Crystal & Symmetry & Method & Remark & Result \\
\hline
Sc8AgGa2 & C2/m & r²SCAN & metallic, and in good metals electrons carry most of the heat & Pugh's ratio B/G 2.33; longitudinal acoustic velocity 5.00 km s⁻¹; transverse elastic wave velocity v_t 2.61 km s⁻¹; mean sound speed 2.92 km s⁻¹; Debye temperature θ_D 310 K; minimum phonon thermal conductivity 0.72 W/m·K \\
Ag2Br13 & P-1 & r²SCAN+rVV10 & - & mean Bader atomic volume of silver 18.6 Å^3; mean Bader atomic volume of bromine 30.9 Å^3 \\
ZnCo3Sc2 & R-3m, rhombohedral & r²SCAN & - & Sc 3d partial density of states at the Fermi level per eV per Sc atom 0.71; Co 3d partial density of states at the Fermi level per eV per Co atom 0.45; Zn 3d partial density of states at the Fermi level per eV per Zn atom 0.016 \\
Ba5La3Se8 & R-3m & r²SCAN+rVV10 & - & n(Ba 5p) per atom summed over filled states 6.0; normalized first moment of the occupied Ba 5p projected density of states about E_F -14.34 eV; n(La 5d) per atom summed over filled states 2.0; n(La 4f) per atom summed over filled states 0.2; normalized first moment of the occupied La 4f projected density of states about E_F -2.94 eV; n(Se 4p) per atom summed over filled states 5.0 \\
AgBa2NaO4 & P4/mmm, tetragonal & r²SCAN & - & volume per atom 17 A^3/atom \\
Mo2Ti & Fmmm, orthorhombic & r²SCAN & - & absorptive part of the interband relative permittivity at 3 eV 20; absorptive part of the interband relative permittivity at 5 eV 16 \\
MnZrSe4 & C2/m & r²SCAN+rVV10 & - & nearest-neighbour bond length d(Mn–Se) 2.52 Å; nearest-neighbour bond length d(Zr–Se) 2.67 Å \\
Ir3CoCa2 & R-3m, rhombohedral & r²SCAN & - & absorptive part of the interband relative permittivity at 3 eV 11; absorptive part of the interband relative permittivity at 5 eV 6.1 \\
C8H11NO7 & P-1, triclinic & r²SCAN+rVV10 & - & elastic constant C44 35.1 GPa; elastic constant C55 4.8 GPa; elastic constant C66 5.2 GPa; elastic constant C14 -3.1 GPa; elastic constant C15 -0.1 GPa; elastic constant C16 1.5 GPa \\
C7H4Cl2N4 & P2_1/c, monoclinic & r²SCAN+rVV10 shifted to the HSE06 gap & - & principal refractive index at 589 nm (18° from a) 1.58; refractive index for 589 nm light polarised parallel to the b-axis 2.00; n (λ = 589 nm, E at 20° to c) 2.02 \\
Zn17Tm2 & P6_3/mmc, hexagonal & r²SCAN & - & Tm 5d partial density of states at the Fermi level per eV per Tm atom 0.75; Zn 3d partial density of states at the Fermi level per eV per Zn atom 0.006 \\
SiAs4Te7 & P-3m1 & r²SCAN+rVV10 & - & hydrostatic pressure coefficient of the energy gap -118 meV/GPa; theoretical volumetric deformation potential of the energy gap 3.79 eV; theoretical rate of change of the minimum vertical gap with the natural logarithm of volume 2.75 eV; bulk modulus under hydrostatic loading 32.0 GPa \\
C6H16CoN10O8 & P-1 & r²SCAN+rVV10 & - & spin splitting between the valence band edges 0.67 eV; opposite-spin conduction band edge above the CBM 0.96 eV \\
InAg2RbBr6 & R3, rhombohedral & r²SCAN+rVV10 shifted to the HSE06 gap & - & theoretical E_onset − E_g 0.62 eV; direct-transition absorption onset at α = 10 × 10⁴ cm⁻¹ 3.68 eV; direct contribution to the absorption coefficient at 589 nm 0.00 per μm; photovoltaic efficiency limit of a 0.5 μm film from direct optical transitions 6.3 % \\
Ga2AgMg5 & Pbam, orthorhombic & r²SCAN & - & absorptive part of the interband relative permittivity at 0.5 eV 148; absorptive part of the interband relative permittivity at 0.75 eV 70; absorptive part of the interband relative permittivity at 1 eV 58; absorptive part of the interband relative permittivity at 1.25 eV 47; absorptive part of the interband relative permittivity at 1.5 eV 35; absorptive part of the interband relative permittivity at 2 eV 22 \\
AlPd8V2 & C2/m, monoclinic & r²SCAN & - & plasma energy 2.19 eV; √⟨v_F²⟩ 1.87 ×10⁵ m/s; interconnect figure of merit ρλ 21.4 ×10⁻¹⁶ Ω m²; lowest plasma frequency ω_p 2.03 eV; maximum plasma frequency 2.32 eV; product of bulk resistivity and mean free path (ρ_0λ) along the optimal axis 18.6 ×10⁻¹⁶ Ω m² \\
Ba4TeSeS2 & P2/m, monoclinic & r²SCAN+rVV10 & - & mean net atomic charge of Ba from Bader analysis 1.44 e; mean net atomic charge of Te from Bader analysis -1.38 e; mean net atomic charge of Se from Bader analysis -1.44 e; mean net atomic charge of S from Bader analysis -1.47 e \\
AgHfGe & I4/mmm, tetragonal & r²SCAN & - & R at λ = 450 nm 44 %; R at λ = 550 nm 48 %; R at λ = 633 nm 51 %; R at λ = 650 nm 51 % \\
Nb2Mn3Pd & Ama2 & r²SCAN & - & n(Nb 4d) per atom summed over filled states 4.4; normalized first moment of the occupied Nb 4d projected density of states about E_F -1.82 eV; n(Mn 3d) per atom summed over filled states 5.6; normalized first moment of the occupied Mn 3d projected density of states about E_F -2.93 eV; n(Pd 4d) per atom summed over filled states 9.2; normalized first moment of the occupied Pd 4d projected density of states about E_F -4.12 eV \\
CrCaB3O7 & Cmme, orthorhombic & r²SCAN+U shifted to the HSE06 gap & - & direct-transition absorption onset at α = 1 × 10⁴ cm⁻¹ 5.02 eV; theoretical E_onset − E_g 0.45 eV; direct-transition absorption onset at α = 10 × 10⁴ cm⁻¹ 6.36 eV; direct contribution to the absorption coefficient at 589 nm 0.00 per μm; photovoltaic efficiency limit of a 0.5 μm film from direct optical transitions 0.0 % \\
Rb8I4Br3Cl & R-3m, rhombohedral & r²SCAN+rVV10 & - & Br-site V_zz -1.60 ×10²¹ V/m²; EFG asymmetry parameter η at the Br site 0.40; absolute value of eQV_zz/h at the bromine nucleus 12.0 MHz; highest Br NQR frequency 6.13 MHz; Cl-site V_zz -0.57 ×10²¹ V/m²; EFG asymmetry parameter η at the Cl site 0.00 \\
UAg3I2Br6 & C2/m, monoclinic & r²SCAN+U & - & electron effective mass m_e* along the b direction 3.8 m_e; effective electron mass at 2° to the c direction 26 m_e \\
Zr6C2N & P42/mnm & r²SCAN & - & Zr 4d partial density of states at the Fermi level per eV per Zr atom 0.81; C 2p partial density of states at the Fermi level per eV per C atom 0.13; N 2p partial density of states at the Fermi level per eV per N atom 0.076 \\
Ni(VO)2(PO4)2·4H2O & I4/m, tetragonal & r²SCAN+U & - & mean Bader atomic volume of nickel 8.8 Å^3; mean Bader atomic volume of vanadium 8.0 Å^3; mean Bader atomic volume of hydrogen 1.8 Å^3; mean Bader atomic volume of phosphorus 2.7 Å^3; mean Bader atomic volume of oxygen 15.2 Å^3 \\